The point defect As<sub>Ni</sub> in CuAu-type NiPt (25% As) was studied in PBEsol+DMFT, where its largest lasting moment of a d shell in the paramagnet equals 0.392 μB and its largest instantaneous moment of a d shell equals 1.050 μB. Within HSE06 hybrid DFT, monoclinic Sr<sub>2</sub>Ca<sub>3</sub>LaTe<sub>6</sub> (C2/m) is found to have a density of states within about 0.4 eV of the Fermi level of 0.219 states/eV per atom. Within r2SCAN meta-GGA, the (110) surface plane of tetragonal TaPt (P4/nmm) (14.2 Å film) (remark: doubtful) is found to have a density of states within about 0.2 eV of the Fermi level of 0.611 states/eV per atom. The (100) surface plane of tetragonal Pb<sub>3</sub>Sn<sub>2</sub>S<sub>4</sub>Se (I4mm) (6.2 Å film) was studied in DFT (PBEsol), where its surface energy equals 0.5 J/m2. HfTiN (C2/m) was studied in DFT (PBEsol), where its lowest optical phonon at the zone centre (negative if imaginary) equals 124.5 cm⁻¹. Within DFT (PBEsol), the point defect Os<sub>i</sub><sup>0</sup> in tetragonal PbOsO<sub>3</sub> (I4<sub>1</sub>/amd) (40-atom cell) is found to have a density of states within about 0.4 eV of the Fermi level of 0.531 states/eV per atom. Within HISS, the point defect Cu<sub>Zn</sub> in monoclinic Mg<sub>3</sub>Zn<sub>2</sub> (C2/m) (1 in 12) is found to have a density of states within about 0.4 eV of the Fermi level of 0.256 states/eV per atom. The (001) surface of MgLa2 (Cmcm) (5.7 Å film) was studied in r2SCAN+SOC (remark: doubtful: the cells may differ in a second way, such as a distortion that only some of them made, so their differences needn't come from the stated change), where its density of states within about 0.2 eV of the Fermi level equals 1.270 states/eV per atom. A (100) film of MnPd2Ga (about 8 Å thick ({110} on the underlying tetragonal axes), with In for the outermost Ga) was studied in HSE06 hybrid DFT, where its net moment equals 1.2 μB/atom. The (100) surface of LaIrPdGa2 (P4/nmm) (6.4 Å film) was studied in r2SCAN meta-GGA, where its surface energy equals 1.2 J/m2. Within DFT (PBEsol), the (311) surface plane of fluorite-type radium difluoride (9.5 Å film) is found to have an electron affinity of 1.3 eV. Within DFT (PBEsol), the point defect v<sub>In</sub><sup>0</sup> (site 2 of 2) in trigonal ScIn<sub>2</sub>N<sub>3</sub> (P3m1) (24-atom cell) (remark: doubtful: the cell isn't fully relaxed) is found to have a net spin moment of the cell of 2.996 μB and a largest spin moment on one atom of 0.487 μB. monoclinic TaNb<sub>3</sub>N<sub>4</sub>O<sub>4</sub> (Cm) was studied in WC (remark: doubtful: it includes the strain energy of another functional's geometry), where its energy of mixing from TaNO and NbNO in the C2/m structure equals 3.677 meV/atom. Within r2SCAN meta-GGA, tetragonal Ta<sub>2</sub>W<sub>2</sub>VC<sub>5</sub> (I4/mmm) is found to have a lattice constant a of 3.097 Å, a lattice constant c of 21.79 Å, a density of 13.36 g/cm³, a mean distance to the nearest neighbour of 2.123 Å and a shortest distance between two atoms of 2.056 Å. The point defect N<sub>i</sub><sup>0</sup> in trigonal HfCo<sub>2</sub>NiSi<sub>5</sub> (P3m1) (36-atom cell) was studied in r2SCAN meta-GGA, where its largest shift of a host atom equals 0.442 Å. Within mBEEF, the (100) surface of LaBi2Sb2 (Cmcm) (9.0 Å film) is found to have a density of states within about 0.2 eV of the Fermi level of 0.579 states/eV per atom. Within HSE06 hybrid DFT, the (11-20) surface plane of trigonal BaIrPtO<sub>6</sub> (P312) (10.6 Å film) is found to have a largest spin moment on one atom of 0.902 μB. The point defect Ru<sub>Co</sub> (site 3 of 4) in rhombohedral Rh<sub>3</sub>Co<sub>4</sub> (R3m) (25% Ru) was studied in r2SCAN meta-GGA (remark: doubtful: two programs disagree under PBEsol), where its net spin moment of the cell equals 8.724 μB. The (10-10) surface plane of hexagonal BaCu<sub>2</sub>Si (P6<sub>3</sub>/mmc) (7.2 Å film) was studied in DFT (PBEsol), where its surface energy equals 1.1 J/m2. Within DFT (PBEsol), the (100) surface plane of orthorhombic NaCa<sub>3</sub>Bi<sub>2</sub>H (Immm) (6.9 Å film) is found to have a work function of 3.5 eV. Within r2SCAN meta-GGA, a neutral P vacancy (next to 3 Al and 3 In) in In3AlP4 (R-3m) (32-atom cell) is found to have a density of states within about 0.4 eV of the Fermi level of 0.290 states/eV per atom. The (110) surface plane of cubic PtCuAl (F-43m) (4.1 Å film) was studied in r2SCAN meta-GGA, where its mean distance to the nearest neighbour equals 2.442 Å, its distance between the film's outermost nuclei equals 2.187 Å and its shortest distance between two atoms equals 2.399 Å. Ge substituting for I (site 2 of 2) in a sheet of LiInI4O12 (1 in 8) was studied in r2SCAN meta-GGA (remark: doubtful), where its electron affinity equals 6.3 eV. Within MACE-MPA-0 (machine-learned potential), monoclinic Y<sub>3</sub>Pt<sub>2</sub>Ni (P2<sub>1</sub>/m) (remark: without LO-TO splitting) is found to have a top optical phonon of 159 cm-1. Within r2SCAN meta-GGA, CrIr4 (I4/m) is found to have a volume of 14 Å³/atom. Within r2SCAN meta-GGA, monoclinic Ag<sub>2</sub>CdGeSe<sub>3</sub>Te (Cm) is found to have a lattice constant a of 8.577 Å, a lattice constant b of 8.418 Å and a lattice constant c of 7.443 Å. The (101) surface plane of tetragonal Nb<sub>5</sub>W<sub>4</sub>Mo (P4/mmm) (6.3 Å film) was studied in r2SCAN meta-GGA, where its density of states within about 0.2 eV of the Fermi level equals 0.935 states/eV per atom. The point defect Sc<sub>Ir</sub><sup>0</sup> (site 3 of 3) in orthorhombic Sc<sub>6</sub>Ir<sub>5</sub>Pt (Cmmm) (36-atom cell) was studied in vdW-DF2, where its density of states within about 0.4 eV of the Fermi level equals 0.558 states/eV per atom. Within DFT-LDA, Ga6As3P2Sb (Cm) is found to have a calculated band gap of 0.2 eV. hexagonal ScAgSn (P6<sub>3</sub>mc) was studied in HSE06 hybrid DFT, where its calculated band gap equals 0.0 eV. The (110) surface plane of orthorhombic CsPdCl<sub>3</sub> (Ibam) (8.3 Å film) was studied in DFT-LDA, where its ionization energy equals 5.6 eV. Within HSE06 hybrid DFT, orthorhombic Sr<sub>3</sub>Pd<sub>4</sub>Sb<sub>4</sub> (Immm) is found to have a density of states within about 0.4 eV of the Fermi level of 0.385 states/eV per atom.